Calculated properties

Q: What does r2SCAN+rVV10//rev-vdW-DF2 give for the reaction SiH2OCH(CH2N(CH3)2)(CH3)* → dmap* + SiH2* on Ni/Si-terminated NiSi(010) (axes b < a < c) (dmap: 1-dimethylamino-2-propoxide) (remark: not checked against measurements)?
A: The reaction energy (each species adsorbed separately) is -0.85 eV.

Task: estimate the DFT (LDA) result for Ca-Ta co-doped wurtzite AlN with 16.7% Ca and 8.33% Ta on the cation sites (stress-free, Al36Ca8Ta4N48 SQS supercell, one configuration, monodomain) (remark: not checked against measurements).
Answer: piezoelectric constant e33 1.87 C/m², piezoelectric constant e31 -0.58 C/m², piezoelectric constant e15 -0.43 C/m² and piezoelectric constant e31,f of a clamped film -1.52 C/m²

Q: What does transition-state theory on r2SCAN+rVV10 give for the reaction O-H* + Mo(PhEt)2 → O-Mo(PhEt)(PhEt·H)* (Mo(PhEt)2 = bis(ethylbenzene)molybdenum) at a full inhibitor layer of butylphosphonic acid (bound by BuPO3H2 + OH* → PC4H10O3* + H2O; 5.4 per nm²) on amorphous Al2O3 with 7.2 OH per nm² (1.11 nm² cell, gas at 10 Pa) (remark: not checked against measurements; a surface atom is drawn up, over an unknown barrier; crowded by its periodic images; from a constrained structure, not a true saddle; one patch of a glass that a learned potential made; the final products' energy is unknown; the reference layer relaxed to a lower form; the slab has a lower form; with estimated vibrations)?
A: The log10 of the net rate per site in s⁻¹, ignoring competing reactions (150 °C) is -185.1, the log10 of the net rate per site in s⁻¹, ignoring competing reactions (250 °C) is -150.2 and the log10 of the net rate per site in s⁻¹, ignoring competing reactions (350 °C) is -126.5.

Q: What does PBEsol on r2SCAN+rVV10 geometries give for Sc-doped rutile TiO2 (3 Sc on Ti sites and 1 on interstitial sites per 12 f.u.) (energetically most favorable arrangement found, stress-free (P1), referred to the ideal rutile cell with a ≤ b) (remark: not checked against measurements; the rutile cell can't hold a distortion that may lower it)?
A: The mean Born effective charge of Ti along a is 5.07 e, the mean Born effective charge of Ti along b is 5.58 e, the mean Born effective charge of Ti along c is 6.23 e, the mean Born effective charge of Sc along a is 3.94 e, the mean Born effective charge of Sc along b is 4.10 e and the mean Born effective charge of Sc along c is 4.82 e.

Task: estimate the PBE0-D3(BJ)//ωB97X-D3(BJ) result for the reaction Ga(SiCl3)Cl2(g) + e⁻ → Ga(SiCl3)Cl(g) + Cl⁻(g) (remark: not checked against measurements).
Answer: thermochemical threshold energy at 0 K 0.61 eV

Q: What does transition-state theory on r2SCAN+rVV10 give for the reaction OH* + AcOH → OAc* + H2O (AcOH = acetic acid) on a-HfO2 (6.7 OH/nm²) (surface cell area 1.19 nm², p = 10 Pa) (remark: not checked against measurements; one patch of a glass that a learned potential made; with estimated vibrations)?
A: The Arrhenius activation energy of desorption of the gaseous product (250 °C) is 0.44 eV, the log10 of the prefactor of desorption of the gaseous product in s⁻¹ (250 °C) is 15.9 and the log10 of the rate constant of desorption of the gaseous product in s⁻¹ (250 °C) is 11.7.

Task: estimate the B3LYP-D4/C-PCM with no outer waters result for aqueous [Te(HPO4)(OH)5]⁻ (octahedral, singlet, ligand bound by 1 phosphoryl O, protonated at phosphoryl O; ligand, in any protonation state: phosphate).
Answer: highest harmonic wavenumber 3727 cm-1

Task: estimate the TASK on r2SCAN geometries result for GaN (P63mc) with S on 2.08% of the N sites (9.2×10²⁰ cm⁻³) (periodic array of neutral dopants, at the undoped r2SCAN lattice, no spin-orbit coupling) (remark: the same calculation in HSE06 missed its lab check).
Answer: computed change in the band gap (undoped host with as many electrons in jellium) -0.034 eV, rise of the absorption edge (undoped host with as many electrons in jellium) 1.285 eV, optical effective mass (undoped host with as many electrons in jellium) 0.405 m_e and unscreened plasma energy (undoped host with as many electrons in jellium) 1.76 eV

Task: estimate the ωB97M-V//ωB97X-D3(BJ) result for the gas-phase ion-pair formation e⁻ + SiH2(PH3) → SiH(PH3)⁺ + H⁻ + e⁻ (remark: not checked against measurements).
Answer: thermochemical threshold energy at 0 K 9.23 eV

Task: estimate the scalar-relativistic ωB97M-V result for the N–Br pair (neutral atoms, isolated) (state: lowest found, energy reference: free atoms) (remark: not checked against measurements).
Answer: interaction energy (0.9 Å apart) 67.15 eV, interaction energy (1 Å apart) 38.25 eV, interaction energy (1.1 Å apart) 20.79 eV, interaction energy (1.2 Å apart) 10.43 eV, interaction energy (1.3 Å apart) 4.390 eV and interaction energy (1.4 Å apart) 0.951 eV

Q: What does rev-vdW-DF2//r2SCAN+rVV10 give for the ligand transfer F* + In(CH3)3 → CH3* + InF(CH3)2, which hands CH3 to a top La atom (originally bonded to 9 F) on LaF3(0001) (1.33 nm² cell) (remark: r2SCAN+rVV10 missed its lab check on barriers; a higher saddle may lie on the way; no saddle was found)?
A: The overall barrier (largest rise from any state to a later one, desorption included) is 2.40 eV.

Task: estimate the ωB97M-V without VV10//ωB97X-D3(BJ) result for gaseous PH2 (name: phosphorus dihydride) (remark: not checked against measurements).
Answer: mean static electronic polarizability 4.44 Å³